Calculated properties

With r2SCAN meta-GGA, we obtain for monoclinic Ta5Al [C2/m] a smallest first-neighbour distance of aluminum of 2.838 Å and a d_max from Al to its first coordination shell of 3.484 Å.
Calculations on monoclinic InAl3N4 [Pm] with DFT (PBEsol) yield a smallest first-neighbour distance of aluminum of 1.842 Å and a d_max from Al to its first coordination shell of 1.953 Å.
Calculations on monoclinic In2GaAlSb2As2 [Cm] with r2SCAN meta-GGA yield a smallest first-neighbour distance of aluminum of 2.454 Å and a d_max from Al to its first coordination shell of 2.742 Å.
With HSE06 hybrid DFT, we obtain for monoclinic Mg3Al2P4 [C2/c] a smallest first-neighbour distance of aluminum of 2.356 Å and a d_max from Al to its first coordination shell of 2.402 Å.
With HSE06 hybrid DFT, we obtain for monoclinic In3AlGaP2As3 [Pm] a smallest first-neighbour distance of aluminum of 2.443 Å and a d_max from Al to its first coordination shell of 2.505 Å.
With HSE06 hybrid DFT, we obtain for monoclinic Ga2Al2NP3 [Cm] a smallest first-neighbour distance of aluminum of 1.939 Å and a d_max from Al to its first coordination shell of 2.076 Å.
Calculations on WTa2Al8 [C2/m] with r2SCAN meta-GGA yield a smallest first-neighbour distance of aluminum of 2.665 Å and a d_max from Al to its first coordination shell of 2.950 Å.
With HSE06+D3, we obtain for In3Al3Se2Te4 [Cm] a smallest first-neighbour distance of aluminum of 2.497 Å and a d_max from Al to its first coordination shell of 2.726 Å.
With r2SCAN meta-GGA, we obtain for monoclinic Cu4ScInAl2S4Se4 [C2] a smallest first-neighbour distance of aluminum of 2.274 Å and a d_max from Al to its first coordination shell of 2.398 Å.
Calculations on In2Al4AsPSb4 [Cm] with r2SCAN meta-GGA yield a smallest first-neighbour distance of aluminum of 2.515 Å and a d_max from Al to its first coordination shell of 2.679 Å.
Calculations on monoclinic Ca2Au2Ga3Al [Cm] with r2SCAN meta-GGA yield a smallest first-neighbour distance of aluminum of 2.632 Å and a d_max from Al to its first coordination shell of 2.787 Å.
Calculations on monoclinic Al3Te2Se2 [C2/m] with r2SCAN meta-GGA yield a smallest first-neighbour distance of aluminum of 2.539 Å and a d_max from Al to its first coordination shell of 2.930 Å.
With r2SCAN meta-GGA, we obtain for Pd2AlSn [P21/c] a smallest first-neighbour distance of aluminum of 2.516 Å and a d_max from Al to its first coordination shell of 3.070 Å.
Calculations on monoclinic Ag7Al3 [C2/m] with r2SCAN meta-GGA yield a smallest first-neighbour distance of aluminum of 2.768 Å and a d_max from Al to its first coordination shell of 2.966 Å.
With r2SCAN meta-GGA, we obtain for monoclinic MnAlB [C2/m] a smallest first-neighbour distance of aluminum of 2.165 Å and a d_max from Al to its first coordination shell of 2.165 Å.